Simulation summary

According to r2SCAN+U, YFeF6 in Fm-3m has a net magnetization of 0.00 μB/atom.
According to r2SCAN meta-GGA, Mn4AuGaN2 in P-6m2 has a product of resistivity and electron mean free path along the least favourable axis of 63.9 ×10⁻¹⁶ Ω m².
At the r2SCAN meta-GGA level, Hf4CuGe in I422 shows a principal EFG component V_zz at the Hf site of 10.1 ×10²¹ V/m², a η_Q(Hf) of 0.42, an unsigned quadrupole coupling constant (QCC) of Hf of 824 MHz, a max. NQR freq. (Hf) of 173 MHz, a principal EFG component V_zz at the Cu site of -0.31 ×10²¹ V/m² and a η_Q(Cu) of 0.00.
At the HSE06 hybrid DFT level, NaCuCl2 in Pnma shows a computed smallest direct gap of 4.28 eV and a computed E_g (with SOC) of 4.26 eV.
At the r2SCAN meta-GGA level, Ba3MgPt2O9 in P63/mmc shows a log-log slope of magnetic moment versus volume of 0.05 and a bulk modulus (K) of 114 GPa.
At the r2SCAN+rVV10 shifted to the HSE06 gap level, RbBi2Br7 in P-1 shows a RI (long-wavelength limit) of 2.16, an optical dielectric constant of 4.66, a real refractive index (589 nm) of 2.28, a birefringence in the long-wavelength limit of 0.037, a 589 nm birefringence of 0.041 and a reciprocal dispersive power of 13.
According to HSE06 hybrid DFT, Ba2GaMoO6 in I4/mmm has a computed smallest direct gap of 1.55 eV.
According to r2SCAN+rVV10, SrAgVTe3 in P21/m has a principal EFG component V_zz at the V site of 1.51 ×10²¹ V/m², a η_Q(V) of 0.57, an unsigned quadrupole coupling constant (QCC) of V of 1.90 MHz and a max. NQR freq. (V) of 0.393 MHz.
At the r2SCAN meta-GGA level, Na2Dy2B2TeO10 in P21/c shows an average Bader charge of Na of 0.89 e, an average Bader charge of Dy of 2.26 e, an average Bader charge of B of 2.41 e, an average Bader charge of Te of 3.43 e and an average Bader charge of O of -1.46 e.
According to r2SCAN meta-GGA, YNiAl in Pbcm has a number of electrons in occupied 4d states per Y atom of 2.1, a centroid of the occupied Y 4d PDOS (E_F = 0) of -2.03 eV, a number of electrons in occupied 3d states per Ni atom of 8.9, a centroid of the occupied Ni 3d PDOS (E_F = 0) of -2.04 eV, a number of electrons in occupied 3p states per Al atom of 2.4 and a centroid of the occupied Al 3p PDOS (E_F = 0) of -3.00 eV.
According to r2SCAN meta-GGA, Zr2TiAgN in P4/mmm has a number of electrons in occupied 4d states per Zr atom of 3.0, a centroid of the occupied Zr 4d PDOS (E_F = 0) of -2.07 eV, a number of electrons in occupied 3d states per Ti atom of 2.7, a centroid of the occupied Ti 3d PDOS (E_F = 0) of -1.63 eV, a number of electrons in occupied 4d states per Ag atom of 9.7 and a centroid of the occupied Ag 4d PDOS (E_F = 0) of -5.04 eV.
At the r2SCAN meta-GGA level, FeCoP in P-62m shows a Bader volume averaged over Fe sites of 9.6 Å3, a Bader volume averaged over Co sites of 9.8 Å3 and a Bader volume averaged over P sites of 12.9 Å3.